C (Fd-3m), Be on C's site next to Mg on C's site, charge 0, spin 1, about C3v symmetry, nucleus: C with 4 C at 1.49 to 1.55 Å, 1.49 Å from the atom with the most spin, mean of 3 alike; HSE06; isotropic ¹³C hyperfine coupling constant -8.33 MHz; dipolar part of the ¹³C hyperfine interaction, (A∥ − A_iso)/2 0.73 MHz; atomic spin population (Voronoi partitioning) -0.004 electrons; atomic s spin population ρs (PAW sphere) -0.003 electrons; p contribution to the site's PAW-sphere spin magnetisation -0.008 electrons
zinc-blende silicon carbide, vacancy–P complex (v_{C}–P_{Si}), 3C polytype, charge 0, spin 1/2, about Cs symmetry, nucleus: C with 4 Si at 1.88 to 1.91 Å, 4.79 Å from the atom with the most spin, mean of 2 alike; PBEsol on HSE06 geometries (remark: another electronic state than HSE06's); isotropic ¹³C hyperfine coupling constant 17.1 MHz; dipolar part of the ¹³C hyperfine interaction, (A∥ − A_iso)/2 0.88 MHz; atomic spin population (Voronoi partitioning) 0.013 electrons